First-principles data

crystal & symmetry & system & method & remark & computed bandgap energy [eV] & measured \\
\hline
(001) RhTa surface & P2/m & 4.5 Å film & PBEsol & - & 0.00 & bulk RhTa (phase not stated): band gap = 0 eV (a metal, no gap) \\
Br6Ca2KNa & R3 & - & HSE06 & - & 5.77 & - \\
(11-20) CrI6TlV surface & P312 & 3.5 Å film & HSE06 & doubtful: a label or description may not fit the structure that was computed & 2.55 & - \\
(101) BaPRu surface & P4/nmm & 7.4 Å film & PBEsol+DMFT & - & 0.00 & - \\
AlF6Lu & Fm-3m & - & HSE06 & - & 9.43 & - \\
(100) PtRuScSn surface & I-4m2 & 6.4 Å film & PBEsol & - & 0.00 & - \\
(11-20) NiSiTa surface & R-3m & 7.7 Å film & PBEsol & - & 0.00 & - \\
Zn6InGa8 & R-3 & - & HSEsol & - & 0.00 & - \\